Computed values

Mg2Hf2SbAs (Cmcm), +1% biaxial strain in the (001) plane, other dimensions held; DFT (r2SCAN); mean density of states in a window of roughly ±0.4 eV centred on EF: 0.405 states/eV per atom; energy difference ΔE with respect to the unstrained lattice: 2.832 meV per atom; average in-plane stress (tensile positive): 2.042 GPa
Pt (R-3m, rhombohedral); MS-B86bl; mean density of states in a window of roughly ±0.2 eV centred on EF: 1.742 states/eV per atom; ⟨vF⟩: 3.708 10⁵ m/s